We ran LAK on r2SCAN geometries on a Zn atom (bonded to 4 O at 1.87 to 2.10 Å) in a-InGaZnO₄ (cooling rate 3 K/ps) (pristine, quenched model 1) (remark: such values missed their lab check; a learned potential made the glass) and found that its nuclear quadrupole coupling constant C_Q of ⁶⁷Zn is 24.5 MHz.